Calculated properties

| compound | case | method | remark | result | lab value |
|---|---|---|---|---|---|
| hexagonal TaSi2 | - | RPBE | - | length of lattice vector a 4.8282 Å; c 6.6267 Å | a = 4.783 Å (CrSi2 type) |
| non-crystalline SiO2 with 4.1 surface OH groups per square nanometer | reaction O-H* + MoCl5 → O-MoCl4* + HCl at a full inhibitor layer of butyl(dimethylamino)dimethylsilane (bound by SiMe2(nBu)(NMe2) + H* → SiC6H15* + C2H7N; 2.1 per nm²), less one molecule per cell,, in-plane cell area 1.45 nm², pressure of the gas 10 Pa | transition-state theory on r²SCAN+rVV10 | not checked against measurements; one patch of a glass that a learned potential made; the slab has a lower form; with estimated vibrations | lg(r_net / s⁻¹) per site, competing pathways excluded, T = 250 °C -0.8; lg(r_net / s⁻¹) per site, competing pathways excluded, T = 400 °C -0.9; lg(r_net / s⁻¹) per site, competing pathways excluded, T = 550 °C -0.9 | - |
| O-vacancy defect in an a-In-Zn-O film composition of In:Zn = 2:1 (atomic) | EF = E_CBM, μ = ½E(O2) | HSE06 (relaxed in HSE06) | a learned potential made the glass; not checked against measurements | std. dev. over samples of E_f at the most stable site, charge +2 0.16 eV; std. dev. over samples of E_f at the most stable site, charge 0 0.19 eV | - |
| SiH(OH)(CH3)(SiH3) + HF → SiF(OH)(CH3)(SiH3) + H2 (in water) | solutes in molecular (undissociated) form, 1 M in pure water, implicit solvation only | ωB97M-V/SMD//B3LYP-D4 | checked against only a few measurements; the continuum hydrates HF too weakly | Gibbs free energy of reaction at 25 °C -121.9 kJ/mol; electronic energy of reaction -118.5 kJ/mol | - |
| adsorbed Ru(CH2CHCCH2) on Ru(10-15) | - | rev-vdW-DF2 | - | Bader charge on the adsorbate (net) -0.45 e; Δφ on adsorption at 1.35 nm² per adsorbate -0.27 eV; top harmonic vibrational frequency of the adsorbed species 3042 cm^-1 | - |
| free-standing (011) slab of polar orthorhombic (Pca21) Hf0.5Zr0.5O2 with 12 cation layers | polar c axis, alternating Hf/Zr layers, bare surfaces named for the polarization before relaxation | r²SCAN on r²SCAN+rVV10 geometries | not checked against measurements; the film left that phase as it relaxed, and what it became depends on the search | slab energy in excess of the bulk crystal divided by the total area of both surfaces 1.505 J/m^2; energy above the bulk monoclinic (P21/c) polymorph 348.0 meV per cation; electron potential energy in vacuum outside the positive polar surface minus that outside the negative one 0.00 eV | - |
| AlMe3 adsorbed on fluorinated hexagonal La2O3(0001), with 15.0 F per nm² | 0.83 intact molecules per nm² | r²SCAN+rVV10 | one of several forms of this termination; the surface is metastable, as it has a lower form | Bader charge on the adsorbate (net, positive for electron loss) 0.10 e; vacuum level shift ΔE_vac due to adsorption 0.06 eV | - |
| isolated As⁰–Zr⁰ atom pair | most stable electronic state found, E = 0 for the dissociated atoms | scalar-relativistic ωB97M-V | not checked against measurements | interatomic potential at 1.3 Å 44.95 eV; interatomic potential at 1.4 Å 29.43 eV; interatomic potential at 1.5 Å 18.42 eV; interatomic potential at 1.6 Å 10.82 eV; interatomic potential at 1.8 Å 2.154 eV; interatomic potential at 2 Å -1.576 eV | - |